DFT results

Task: estimate the SevenNet-l3i5 (machine-learned potential) result for HfTi4N5 (R-3m) (+1.5% uniaxial strain along [11-20]).
Answer: E_strain 2.206 meV/atom and uniaxial stress σ (positive in tension) 4.678 GPa